Compound  Symmetry  System  Theory  Remark  Electron effective mass m* [m_0]  experimental value
Si  C2/m, monoclinic  +2.4% biaxial strain in the (010) plane  LDA  -  0.27  unstrained Si (phase not stated): electron mass = 0.19 m_e (light electrons (smaller of two masses))
Hg3SnS4  P-43m, cubic  -1% biaxial strain in the (001) plane  HSE06  doubtful  0.31  -